We ran r²SCAN with semicore states on an In atom (bonded to 5 O at 2.10 to 2.20 Å) in amorphous In-Zn oxide (In:Zn = 1:3) (defect-free, quenched sample 7) (remark: such values missed their lab check, which had only other elements; a learned potential made the glass) and found that its ¹¹⁵In nuclear quadrupole coupling constant (C_Q) is -88 MHz.
When an In atom (bonded to 6 O at 2.13 to 2.32 Å) in amorphous In-Zn oxide (In:Zn = 1:1) (defect-free, quenched sample 7) is calculated with LAK on r²SCAN geometries (remark: such values missed their lab check, which had only other elements; a learned potential made the glass), the ¹¹⁵In nuclear quadrupole coupling constant (C_Q) is -150 MHz.
We ran HSE06 on r²SCAN geometries on an In atom (bonded to 6 O; 2.73 Å from the defect) at interstitial H (charge -1; as a hydroxyl; nearest metals In at 2.5 Å, In at 2.6 Å, In at 2.7 Å, Ga at 2.8 Å and Ga at 3.1 Å) in amorphous In-Ga-O with In:Ga = 2:1 (remark: such values missed their lab check, which had only other elements; a learned potential made the glass; metals trap two of the electrons, and in HSE06 such forms are almost never as stable as charge +1; includes a lasting rearrangement of the glass) and found that its ¹¹⁵In nuclear quadrupole coupling constant (C_Q) is 210 MHz.
When an In atom (bonded to 5 O; to 6 O without the defect; 1.98 Å from the defect) at an O vacancy (charge +2; the missing O was bonded to 3 In and 1 Ga; nearest metals In at 2.0 Å, In at 2.2 Å, Ga at 2.4 Å, In at 2.8 Å and Zn at 3.6 Å) in amorphous InGaZnO4 of low density (4.75 g/cm³) is calculated with LAK on r²SCAN geometries (remark: such values missed their lab check, which had only other elements; a learned potential made the glass; includes a lasting rearrangement of the glass), the ¹¹⁵In nuclear quadrupole coupling constant (C_Q) is 368 MHz.
When an In atom (bonded to 6 O; 3.77 Å from the defect) at an O vacancy with one H 2.1 Å away (charge -1; as H on metal; the missing O was bonded to 3 Ga; the metals nearest to the vacant site are Ga at 1.7 Å, In at 1.7 Å, Ga at 2.7 Å, Ga at 3.3 Å and Ga at 3.4 Å) in amorphous In-Ga-O with In:Ga = 1:1 is calculated with r²SCAN (remark: such values missed their lab check, which had only other elements; a learned potential made the glass; metals trap two of the electrons, and in HSE06 such forms are almost never as stable as charge +1; includes a lasting rearrangement of the glass), the ¹¹⁵In nuclear quadrupole coupling constant (C_Q) is 100 MHz and the asymmetry parameter of the nuclear quadrupole interaction is 0.47.
When an In atom (bonded to 6 O at 2.14 to 2.29 Å) in amorphous In2O3 (defect-free, quenched sample 6) is calculated with LAK on r²SCAN geometries (remark: such values missed their lab check, which had only other elements; a learned potential made the glass), the ¹¹⁵In nuclear quadrupole coupling constant (C_Q) is 123 MHz.
When an In atom (bonded to 6 O at 2.08 to 2.40 Å) in amorphous indium gallium zinc oxide with an atomic ratio of In:Ga:Zn = 2:1:3 (non-defective cell, melt-quench realization 6) is calculated with r²SCAN with semicore states (remark: such values missed their lab check, which had only other elements; a learned potential made the glass), the ¹¹⁵In nuclear quadrupole coupling constant (C_Q) is 207 MHz.
When an In atom (bonded to 6 O; 3.90 Å from the defect) at interstitial H (charge +1; as a hydroxyl; nearest metals In at 2.7 Å, Zn at 2.9 Å, In at 3.0 Å, Zn at 3.0 Å and In at 3.0 Å) in amorphous indium gallium zinc oxide with an atomic ratio of In:Ga:Zn = 2:2:1 is calculated with r²SCAN (remark: such values missed their lab check, which had only other elements; a learned potential made the glass; includes a lasting rearrangement of the glass; the sign means little, as η is near 1), the ¹¹⁵In nuclear quadrupole coupling constant (C_Q) is 213 MHz and the asymmetry parameter of the nuclear quadrupole interaction is 0.91.
We ran LAK on r²SCAN geometries on an In atom (bonded to 5 O; to 6 O without the defect; 3.93 Å from the defect) at an O vacancy holding one H (charge -1; as H on metal; the missing O was bonded to 3 In and 1 Ga; nearest metals Ga at 1.6 Å, In at 1.8 Å, In at 2.3 Å, In at 2.7 Å and In at 3.4 Å) in amorphous indium gallium zinc oxide with an atomic ratio of In:Ga:Zn = 3:1:1 (remark: such values missed their lab check, which had only other elements; a learned potential made the glass; metals trap two of the electrons, and in HSE06 such forms are almost never as stable as charge +1) and found that its ¹¹⁵In nuclear quadrupole coupling constant (C_Q) is 214 MHz.
When an In atom (neighbours O at 2.14, 2.14, 2.15, 2.20, 2.29 and 2.31 Å; nearest metal Zn at 2.98 Å; 2.65 Å from the defect) at interstitial H (charge +1; as a hydroxyl; nearest metals Zn at 2.4 Å, In at 2.5 Å, In at 2.6 Å, In at 2.7 Å and Zn at 2.8 Å) in amorphous In-Zn-O with In:Zn = 2:1 is calculated with r²SCAN (remark: such values missed their lab check, which had only other elements; a learned potential made the glass), the ¹¹⁵In nuclear quadrupole coupling constant (C_Q) is -169 MHz and the asymmetry parameter of the nuclear quadrupole interaction is 0.65.
When an In atom (with a share of the trapped electrons; neighbours O at 2.07, 2.22, 2.23 and 2.34 Å; H at 1.70 Å; nearest metal Ga at 2.88 Å; 1.7 Å from the defect) at an O vacancy with one H 2.3 Å away (charge -1; as H on metal; the missing O was bonded to 4 In; the metals nearest to the vacant site are Ga at 1.6 Å, In at 2.2 Å, In at 2.3 Å, In at 2.6 Å and In at 3.7 Å) in amorphous In-Ga oxide (In:Ga = 3:1) is calculated with LAK on r²SCAN geometries (remark: such values missed their lab check, which had only other elements; a learned potential made the glass; it may ionize in a larger cell; metals trap two of the electrons, and in HSE06 such forms are almost never as stable as charge +1), the ¹¹⁵In nuclear quadrupole coupling constant (C_Q) is -495 MHz and the asymmetry parameter of the nuclear quadrupole interaction is 0.45.
When an In atom (bonded to 5 O at 2.07 to 2.34 Å) in amorphous indium gallium zinc oxide with an atomic ratio of In:Ga:Zn = 1:3:6 (non-defective cell, melt-quench realization 7) is calculated with r²SCAN with semicore states (remark: such values missed their lab check, which had only other elements; a learned potential made the glass), the ¹¹⁵In nuclear quadrupole coupling constant (C_Q) is 235 MHz.
We ran r²SCAN on an In atom (bonded to 5 O; 3.88 Å from the defect) at an O vacancy holding one H (charge +1; as H on metal; the missing O was bonded to 1 In, 2 Ga and 1 Zn; nearest metals Ga at 1.8 Å, Zn at 1.8 Å, In at 2.2 Å, Ga at 2.9 Å and In at 3.7 Å) in amorphous indium gallium zinc oxide with an atomic ratio of In:Ga:Zn = 2:1:1 (remark: such values missed their lab check, which had only other elements; a learned potential made the glass) and found that its ¹¹⁵In nuclear quadrupole coupling constant (C_Q) is -221 MHz and its asymmetry parameter of the nuclear quadrupole interaction is 0.49.
When an In atom (bonded to 5 O and 1 H; to 6 O without the defect; 1.97 Å from the defect) at an O vacancy holding one H (charge -1; as H on metal; the missing O was bonded to 4 In; nearest metals In at 2.0 Å, In at 2.2 Å, In at 2.3 Å, In at 2.4 Å and Zn at 3.3 Å) in amorphous In-Zn-O with In:Zn = 5:1 is calculated with HSE06 on r²SCAN geometries (remark: such values missed their lab check, which had only other elements; a learned potential made the glass; it may ionize in a larger cell; metals trap two of the electrons, and in HSE06 such forms are almost never as stable as charge +1), the ¹¹⁵In nuclear quadrupole coupling constant (C_Q) is -115 MHz.
When an In atom (bonded to 6 O; 3.25 Å from the defect) at an O vacancy (charge +2; the missing O was bonded to 2 In and 2 Zn; nearest metals Zn at 2.2 Å, Zn at 2.7 Å, In at 2.8 Å, In at 3.0 Å and Zn at 3.1 Å) in amorphous In-Zn-O with In:Zn = 1:2 is calculated with LAK on r²SCAN geometries (remark: such values missed their lab check, which had only other elements; a learned potential made the glass), the ¹¹⁵In nuclear quadrupole coupling constant (C_Q) is 279 MHz.
When an In atom (bonded to 6 O; 3.86 Å from the defect) at an O vacancy (charge +2; the missing O was bonded to 4 In; nearest metals In at 2.1 Å, In at 2.2 Å, In at 2.5 Å, In at 2.7 Å and In at 3.0 Å) in amorphous indium gallium zinc oxide with an atomic ratio of In:Ga:Zn = 10:1:1 is calculated with HSE06 on r²SCAN geometries (remark: such values missed their lab check, which had only other elements; a learned potential made the glass; includes a lasting rearrangement of the glass), the ¹¹⁵In nuclear quadrupole coupling constant (C_Q) is -186 MHz.
We ran HSE06 on r²SCAN geometries on an In atom (bonded to 6 O; 3.53 Å from the defect) at interstitial H (charge -1; as a hydroxyl; nearest metals Zn at 2.4 Å, In at 2.6 Å, In at 2.7 Å, In at 3.0 Å and In at 3.3 Å) in amorphous In-Ga-Zn oxide (In:Ga:Zn = 4:1:1) (remark: such values missed their lab check, which had only other elements; a learned potential made the glass; metals trap two of the electrons, and in HSE06 such forms are almost never as stable as charge +1; includes a lasting rearrangement of the glass) and found that its ¹¹⁵In nuclear quadrupole coupling constant (C_Q) is 188 MHz.
When an In atom (bonded to 5 O; to 6 O without the defect; 2.63 Å from the defect) at an O vacancy (charge +2; the missing O was bonded to 1 In, 1 Ga and 2 Zn; nearest metals Ga at 2.5 Å, In at 2.6 Å, Zn at 2.6 Å, Zn at 3.4 Å and Ga at 3.5 Å) in amorphous indium gallium zinc oxide with an atomic ratio of In:Ga:Zn = 1:2:1 is calculated with HSE06 on r²SCAN geometries (remark: such values missed their lab check, which had only other elements; a learned potential made the glass), the ¹¹⁵In nuclear quadrupole coupling constant (C_Q) is 183 MHz.
We ran r²SCAN with semicore states on an In atom (bonded to 5 O at 2.11 to 2.19 Å) in amorphous In-Ga-Zn oxide (In:Ga:Zn = 2:3:1) (defect-free, quenched sample 6) (remark: such values missed their lab check, which had only other elements; a learned potential made the glass) and found that its ¹¹⁵In nuclear quadrupole coupling constant (C_Q) is 354 MHz.
When an In atom (bonded to 6 O; to 5 O without the defect; 2.57 Å from the defect) at interstitial H (charge +1; as a hydroxyl; nearest metals Ga at 2.5 Å, In at 2.6 Å, Ga at 2.6 Å, In at 2.6 Å and Ga at 2.7 Å) in amorphous In-Ga-O with In:Ga = 1:5 is calculated with LAK on r²SCAN geometries (remark: such values missed their lab check, which had only other elements; a learned potential made the glass), the ¹¹⁵In nuclear quadrupole coupling constant (C_Q) is 212 MHz.
When an In atom (bonded to 6 O at 2.10 to 2.32 Å) in amorphous indium gallium zinc oxide with an atomic ratio of In:Ga:Zn = 3:2:1 (non-defective cell, melt-quench realization 8) is calculated with r²SCAN with semicore states (remark: such values missed their lab check, which had only other elements; a learned potential made the glass), the ¹¹⁵In nuclear quadrupole coupling constant (C_Q) is -171 MHz.
We ran HSE06 on r²SCAN geometries on an In atom (bonded to 6 O; to 5 O without the defect; 3.61 Å from the defect) at an O vacancy (charge +2; the missing O was bonded to 1 In, 1 Ga and 1 Zn; nearest metals Zn at 1.8 Å, Ga at 2.0 Å, In at 2.6 Å, In at 3.3 Å and In at 3.4 Å) in amorphous In-Ga-Zn oxide (In:Ga:Zn = 3:1:2) (remark: such values missed their lab check, which had only other elements; a learned potential made the glass; the structure isn't a minimum in HSE06) and found that its ¹¹⁵In nuclear quadrupole coupling constant (C_Q) is -265 MHz.
We ran r²SCAN on an In atom (with a share of the trapped electrons; neighbours O at 2.14, 2.15 and 2.20 Å; nearest metal Ga at 2.77 Å; 1.7 Å from the defect) at an O vacancy holding one H (charge -1; as H on metal; the missing O was bonded to 2 In and 1 Ga; nearest metals Ga at 1.6 Å, In at 1.7 Å, In at 2.4 Å, Zn at 3.3 Å and Zn at 3.7 Å) in amorphous indium gallium zinc oxide with an atomic ratio of In:Ga:Zn = 5:1:6 (remark: such values missed their lab check, which had only other elements; a learned potential made the glass; it may ionize in a larger cell; metals trap two of the electrons, and in HSE06 such forms are almost never as stable as charge +1) and found that its ¹¹⁵In nuclear quadrupole coupling constant (C_Q) is 308 MHz and its asymmetry parameter of the nuclear quadrupole interaction is 0.48.
We ran HSE06 on r²SCAN geometries on an In atom (neighbours O at 2.11, 2.17, 2.23, 2.27 and 2.35 Å; H at 1.85 Å; nearest metal Ga at 3.06 Å; 1.85 Å from the defect) at interstitial H (charge -1; as H on metal; nearest metals In at 1.8 Å, In at 2.0 Å, Ga at 2.7 Å, Ga at 2.9 Å and Ga at 3.0 Å) in amorphous In-Ga-O with In:Ga = 1:2 (remark: such values missed their lab check, which had only other elements; a learned potential made the glass; usually not the lowest form at this charge) and found that its ¹¹⁵In nuclear quadrupole coupling constant (C_Q) is 286 MHz and its asymmetry parameter of the nuclear quadrupole interaction is 0.68.